Compound	Symmetry	Case	Theory	Result
PtNbGe (010)	P2₁/m, no. 11	5.8 Å thick film	DFT-r2SCAN	N(E) within ~0.2 eV of EF 0.794 states/eV per atom
CoAuS₂	P2/c, no. 13	-	DFT-HSE06	calculated maximum gap around the Fermi energy 0.768 eV; calculated HOMO-LUMO energy gap ΔEHL 0.768 eV
Co₂Fe₂Ge (0001)	R3̄m, no. 166	8.2 Å thick film	DFT-r2SCAN	surface energy per unit area 2.38 J/m^2
YTeBr	Pmmn, no. 59	two-dimensional crystal, 1-layer	DFT (LDA)	cleavage energy 0.20 J/m^2